Formula	Space group	System	Method	Remark	Result	experiment
KMnF3	-	(100)-oriented slab, thickness t ≈ 9 Å	HSE06	not the ground state	electron affinity 1.83 eV	-
BaSi2	No. 62	oxygen replacing silicon (site 2 of 3), 1 out of 16	HSE06	-	calculated widest gap near the Fermi level 0.882 eV; calculated gap between filled and empty levels 0.000 eV	undoped BaSi2 (Pnma): band gap = 1.3 eV
SnGe11	Cm	Sb substituting for Sn, 1 in 4	PBEsol	-	density of states within about 0.4 eV of the Fermi level 0.149 states/eV per atom	-
LaLu2AlO6(010)	No. 31	slab thickness = 11.1 Å	r²SCAN+D3(BJ)	-	calculated band gap 3.41 eV	-
LaPt2Ge	Pnma	(100) surface, 11.4 Å film	PBEsol	-	work function 4.68 eV	-
Mg4LaZn	No. 51	neutral magnesium antisite on the zinc site, 24-atom supercell, referenced to the pure elements	r2SCAN	-	formation energy 0.85 eV	-
Ba2SrAg3O6	C2/m	-	r2SCAN	-	volume 16.1 Å³ per atom	-
SrHfPt(100)	No. 129	slab thickness = 4.7 Å	r2SCAN	-	surface energy 0.98 J/m²	-
fluorite PaO2	-	-	PBEsol	-	density of states within about 0.4 eV of the Fermi level 1.020 states/eV per atom	-
KAs4O6Br	No. 191	neutral arsenic vacancy, 36-atom supercell, referenced to the pure elements	PET-OMat-S+D3(BJ) (machine-learned potential)	-	formation energy 6.06 eV	-
MgAuZn2(100)	No. 119	slab thickness = 12.2 Å	AM05	-	surface energy 1.33 J/m²	-
C54 TiGe2(001)	No. 70	slab thickness = 10.9 Å	LDA	-	surface energy 1.86 J/m²	-
Mg2CdZnS4	No. 121	bismuth replacing cadmium, 1 out of 4	r²SCAN+D3(BJ)-ATM	doubtful: the moment doesn't fit the electron count, so bands are partly filled on this k-mesh	calculated widest gap near the Fermi level 1.182 eV; calculated gap between filled and empty levels 0.000 eV	-
SrCaNI	R-3m	(11-20) surface, 9.6 Å film	r²SCAN+D3(BJ)-ATM+SOC	doubtful: it includes the strain energy of another functional's geometry	surface energy 0.71 J/m²	-
BeOsSi(110)	No. 107	slab thickness = 10.5 Å	HSE06	-	calculated band gap 0.00 eV	-
In3GaP3As	No. 38	neutral gallium antisite on the arsenic site, cell size N_atoms = 32	rev-vdW-DF2	doubtful: the moment doesn't fit the electron count, so bands are partly filled on this k-mesh	net spin moment of the cell 0.555 μB; largest spin moment on one atom 0.067 μB	-
MgTiO3	P-1	(100) surface, 10.0 Å film	HSE06	-	mean distance to the nearest neighbour 1.827 Å; distance between the film's outermost nuclei 8.636 Å; shortest distance between two atoms 1.738 Å	-
LaAgCdP2	P3m1	neutral Cd vacancy, 45-atom cell	SCAN+rVV10	-	calculated widest gap near the Fermi level 0.899 eV; calculated gap between filled and empty levels 0.000 eV	-
NaLiMgCoF6	R3	-	HSE06	-	density 3.375 g/cm³; mean distance to the nearest neighbour 2.020 Å; lattice constant a 5.260 Å; lattice constant c 13.99 Å; mean distance from Li to its 3 nearest neighbours 2.053 Å; mean distance from Na to its 3 nearest neighbours 2.187 Å	-
SiSe	No. 36	freestanding sheet, 1L	HSE06+D3	doubtful	cleavage energy 0.19 J/m²	-
K2PbMoWO8	R3m	-	evGW@r²SCAN	doubtful: the step to a band edge, which was taken from another method's bands, may not hold here	calculated band gap 6.02 eV	-
BeHg3S4	No. 121	bismuth replacing mercury (site 1 of 2), 1 out of 24	rev-vdW-DF2	doubtful: it includes the strain energy of another functional's geometry	substitution energy 0.58 eV	-
MnSe	P63mc	(10-10) surface, 14.3 Å film	PBEsol	not the ground state	largest spin moment on one atom 4.239 μB	-
SrGeSe3(001)	No. 12	slab thickness = 18.8 Å	r²SCAN+D3(BJ)	-	electron affinity 3.44 eV	-
Ti5V3C4	No. 8	-	PBEsol	-	density of states within about 0.4 eV of the Fermi level 0.704 states/eV per atom	-
PtPdZn4	C2/m	(100) surface, 4.1 Å film	HISS	doubtful: it includes the strain energy of another functional's geometry	surface energy 1.06 J/m²	-
Hf2TaSn2Se10	No. 12	-	rVV10	-	bulk modulus 34 GPa	-
Ta4C2N	No. 166	-	BEEF-vdW	-	density of states within about 0.2 eV of the Fermi level 0.309 states/eV per atom	-
ZrAgAl	Cmcm	-	r²SCAN-L	-	density of states within about 0.2 eV of the Fermi level 0.467 states/eV per atom	-
PtSbS	No. 198	neutral sulfur antisite on the platinum site, 24-atom supercell, referenced to the pure elements	r2SCAN	-	formation energy 2.12 eV	-
rock-salt AgCl	Fm-3m	(001) surface, 10.9 Å film	TPSS	-	electron affinity 4.27 eV	AgCl (Fm-3m): electron affinity = 3 eV
ilmenite-type NaMnCl3	-	-	PBEsol	-	largest spin moment on one atom 4.446 μB	-